Simulation summary

SbSc2Se(11-20) (space group P-6m2), slab thickness = 5.9 Å
functional: HSE06
remark: doubtful: it includes the strain energy of another functional's geometry
surface formation energy: 1.02 J/m^2

PdSe(11-20) (space group R3m), slab thickness = 15.9 Å
functional: rMS-RPBEl
remark: doubtful: it includes the strain energy of another functional's geometry
surface formation energy: 0.30 J/m^2

Al2As3B(010) (space group Imm2), slab thickness = 5.7 Å
functional: LAK
remark: doubtful: it includes the strain energy of another functional's geometry
surface formation energy: 1.15 J/m^2

Sc2PtPdGa4 (space group Amm2), (010) surface, 8.4 Å film
functional: r2SCAN
surface formation energy: 1.57 J/m^2

AcHO(10-10) (space group R-3m), slab thickness = 7.2 Å
functional: MACE-MPA-0 (machine-learned potential)
surface formation energy: 0.91 J/m^2

half-Heusler AsIrZr(110) (space group F-43m), slab thickness = 4.3 Å
functional: SevenNet-l3i5 (machine-learned potential)
surface formation energy: 1.40 J/m^2

Ag2CaSe2(11-20) (space group P-3m1), slab thickness = 8.6 Å
functional: r²SCAN+D4
remark: doubtful: it includes the strain energy of another functional's geometry
surface formation energy: 0.69 J/m^2

MgRh2Zn2 (space group P4/mbm), (100) surface, 10.3 Å film
functional: PBEsol
surface formation energy: 1.79 J/m^2

In4IrRh2(10-11) (space group R-3m), slab thickness = 11.5 Å
functional: PBEsol
surface formation energy: 1.44 J/m^2

Cu2NiSr(11-20) (space group R3m), slab thickness = 6.2 Å
functional: MS1
remark: doubtful: it includes the strain energy of another functional's geometry
surface formation energy: 1.14 J/m^2

Cs2PdH4 (space group P42/mnm), (100) surface, 12.2 Å film
functional: WC
surface formation energy: 0.19 J/m^2

Fe2Sb3(10-11) (space group R-3c), slab thickness = 7.8 Å
functional: HISS
remark: doubtful: it includes the strain energy of another functional's geometry
surface formation energy: 0.19 J/m^2

AlCo2Mo(110) (space group P4/mmm), slab thickness = 3.8 Å
functional: HISS
remark: doubtful: it includes the strain energy of another functional's geometry
surface formation energy: 2.88 J/m^2

MoMn2Al (space group P4/mmm), (110) surface, 8.3 Å film
functional: PBEsol
surface formation energy: 2.53 J/m^2

SnHgS2 (space group P-3m1), (11-20) surface, 3.6 Å film
functional: rev-vdW-DF2
surface formation energy: 0.27 J/m^2

AuCu4(010) (space group Immm), slab thickness = 5.3 Å
functional: BEEF-vdW
remark: doubtful: it includes the strain energy of another functional's geometry
surface formation energy: 1.26 J/m^2
measured: Cu0.8Au0.2 (alloy): mean surface energy = 1.16 J/m² (1123 K)